1. rhombohedral ordered In₀.₅Ga₀.₅Te₀.₅S₀.₅ [R3m], ordered Cm structure with 100% unlike-atom pairs: HSE06+D3 energy relative to the Pm order with 100% unlike pairs -19.52 meV/atom